{"formula": "Nb1 Ti1", "sg": "Cmmm", "xc": "GGA-PBE", "magnetization M [μB/atom]": 0.00}
{"formula": "Fe1 Li1 N2 Sr2", "sg": "P42/mnm", "xc": "r2SCAN meta-GGA", "maximal altermagnetic spin-splitting energy [eV]": 0.25, "average altermagnetic spin splitting [eV]": 0.060, "energy of the lowest non-altermagnetic order relative to the lowest altermagnetic order [meV per magnetic atom]": 0.4}
{"formula": "Fe2 Li1 Mn3 S6", "sg": "C2", "case": "transition: Curie", "xc": "PBE force theorem, Monte Carlo", "TC from force-theorem Jij [K]": 524}
{"formula": "Fe3 O10 V3", "sg": "P-1", "xc": "r²SCAN+U", "mean atomic volume [Å³ per atom]": 10.3}
{"formula": "F7 Mn2 O1 Tl1", "sg": "Imm2", "xc": "r²SCAN+U", "remark": "the magnetic order is undecided", "magnetization M [μB/atom]": 0.73}
{"formula": "CuAlS2 (copper aluminium disulphide)", "sg": "P3m1", "observed": "CuAlS2 (chalcopyrite, I-42d): band gap 3.49 eV, density 3.47 g/cm³", "xc": "HSE06 hybrid DFT", "theoretical direct band gap [eV]": 2.80, "ρ_calc [g cm⁻³]": 3.87, "ΔE vs. competing phases [meV/atom]": 124}
{"formula": "Cs2BeCoO4", "sg": "F-43m", "xc": "r2SCAN meta-GGA", "mean atomic volume [Å³ per atom]": 15.9}
{"formula": "K2 Pd3 Se4", "sg": "Fmmm", "xc": "r2SCAN meta-GGA", "magnetization M [μB/atom]": 0.00}
{"formula": "Ca2 Cl1 Sb1", "sg": "I41/amd", "xc": "r²SCAN+rVV10", "mean atomic volume [Å³ per atom]": 29.1}
{"formula": "Cs2 F6 Li1 Tl1", "sg": "Fm-3m", "xc": "HSE06 hybrid DFT", "mean atomic volume [Å³ per atom]": 17.3}
{"formula": "I1 Se2 Tl5", "sg": "I4/mcm", "xc": "HSE06+D3", "theoretical bandgap energy [eV]": 0.88}
{"formula": "La3CuO5Cl", "sg": "P4/nmm", "xc": "r²SCAN+rVV10", "ρ_calc [g cm⁻³]": 6.30, "ΔE vs. competing phases [meV/atom]": 4, "cohesion energy [eV per atom]": 6.36}
{"formula": "Ba1 Li1 P7", "sg": "Ama2", "xc": "r2SCAN meta-GGA", "ρ_calc [g cm⁻³]": 2.66, "ΔE vs. competing phases [meV/atom]": 33, "cohesion energy [eV per atom]": 3.56}
{"formula": "LuInIr2S6", "sg": "R3", "xc": "HSE06 hybrid DFT", "theoretical bandgap energy [eV]": 1.77}
{"formula": "Cr2 Ti1", "sg": "P6/mmm", "xc": "r2SCAN meta-GGA", "ρ_calc [g cm⁻³]": 5.39, "ΔE vs. competing phases [meV/atom]": 303, "cohesion energy [eV per atom]": 3.58, "N(EF) [per eV per atom]": 1.11}
{"formula": "As1 Be1 Li1 O3", "sg": "P21", "xc": "HSE06 hybrid DFT", "ΔHf [eV per atom]": -2.01}
{"formula": "NaOCN (sodium cyanate)", "sg": "I-4", "xc": "GGA-PBE", "magnetization M [μB/atom]": 0.00}
{"formula": "O8 Rb2 Sb1 Sc2 Sm1", "sg": "P-1", "xc": "r²SCAN+rVV10", "ρ_calc [g cm⁻³]": 4.52}
{"formula": "Cu1 Li2 Sb1", "sg": "F-43m", "xc": "HSE06 hybrid DFT", "theoretical bandgap energy [eV]": 0.94}
{"formula": "TiVC2", "sg": "I41/amd", "case": "compare: mixture", "xc": "RPBE against the same mixture", "E_RPBE(compound) − E_RPBE(competing-phase mixture) [meV/atom]": 49}
{"formula": "F5 Fe1 Mn1", "sg": "C2/c", "xc": "r²SCAN+U", "ρ_calc [g cm⁻³]": 3.71, "ΔE vs. competing phases [meV/atom]": 17}
{"formula": "Be1 N2 Ti1", "sg": "Pnma", "xc": "r²SCANh", "theoretical direct band gap [eV]": 2.57, "ρ_calc [g cm⁻³]": 4.01}
{"formula": "B4 Co1 Th1", "sg": "P4/mmm", "xc": "r2SCAN meta-GGA", "transport spin polarization (negative if minority spins dominate) [%]": 0.0}
{"formula": "Bi1 Pt1 Sb1", "sg": "Pca21", "xc": "r²SCAN+rVV10", "shear modulus [GPa]": 51, "modulus of elasticity in tension [GPa]": 133}